K2SrP2O6 (space group C2/m)
functional: r2SCAN meta-GGA
rms displacement at 298 K (K, a): 0.117 Å
rms displacement at 298 K (K, b): 0.131 Å
rms displacement at 298 K (K, c): 0.140 Å
rms displacement at 298 K (Sr, a): 0.085 Å
rms displacement at 298 K (Sr, b): 0.084 Å
rms displacement at 298 K (Sr, c): 0.081 Å

Ga2O(PO4) (space group No. 2)
functional: r2SCAN meta-GGA
rms displacement at 298 K (O, a): 0.078 Å
rms displacement at 298 K (O, b): 0.082 Å
rms displacement at 298 K (O, c): 0.076 Å

KPO2NH (space group R-3)
functional: r2SCAN meta-GGA
rms displacement at 298 K (K, c): 0.126 Å
rms displacement at 298 K (K, perpendicular to c): 0.132 Å
rms displacement at 298 K (P, c): 0.100 Å
rms displacement at 298 K (P, perpendicular to c): 0.094 Å
rms displacement at 298 K (O, c): 0.123 Å
rms displacement at 298 K (O, perpendicular to c): 0.128 Å

magnesium dititanate (space group No. 15)
functional: r2SCAN meta-GGA
rms displacement at 298 K (Mg, a): 0.080 Å
rms displacement at 298 K (Mg, b): 0.065 Å
rms displacement at 298 K (Mg, c): 0.076 Å
rms displacement at 298 K (Ti, a): 0.062 Å
rms displacement at 298 K (Ti, b): 0.066 Å
rms displacement at 298 K (Ti, c): 0.067 Å